Simulation summary

r2SCAN meta-GGA run on Sr2IrPtGa4 in Amm2 finished: shortest Ir–Ga bond length = 2.55 Å, shortest Pt–Ga bond length = 2.59 Å, shortest Sr–Ir bond length = 3.06 Å, shortest Sr–Pt bond length = 3.07 Å
r2SCAN meta-GGA run on hexagonal Mg14CoSb in P-6m2, #187 finished: shortest Mg–Co bond length = 2.98 Å, nearest-neighbour spacing d(Mg–Mg) = 3.02 Å, shortest Mg–Sb bond length = 3.13 Å
r2SCAN meta-GGA run on monoclinic PdPt2Ga2 in C2/m, #12 finished: shortest Pt–Ga bond length = 2.51 Å, shortest Pd–Ga bond length = 2.68 Å
r2SCAN meta-GGA run on monoclinic Rb2SrP2O6 in C2/m, #12 finished: shortest P–O bond length = 1.53 Å, shortest Sr–O bond length = 2.48 Å, shortest Rb–O bond length = 2.98 Å
r2SCAN meta-GGA run on Ba6AuZn2N in P21/c finished: shortest Ba–N bond length = 2.74 Å, shortest Ba–Au bond length = 3.26 Å, shortest Ba–Zn bond length = 3.45 Å
r2SCAN+rVV10 run on cubic C14H24Cl12MnN8Nb6 in Fm-3m, #225 finished: shortest C–H bond length = 1.09 Å, shortest C–N bond length = 1.16 Å, shortest Mn–N bond length = 2.21 Å, shortest Nb–C bond length = 2.25 Å, shortest Nb–Cl bond length = 2.48 Å
r2SCAN+rVV10 run on triclinic KReH2Cl8 in P-1, #2 finished: shortest H–Cl bond length = 1.31 Å, shortest Re–Cl bond length = 2.29 Å, shortest K–Cl bond length = 3.35 Å
r2SCAN+U run on triclinic MgMn4O8 in P-1, #2 finished: shortest Mn–O bond length = 1.88 Å, shortest Mg–O bond length = 2.07 Å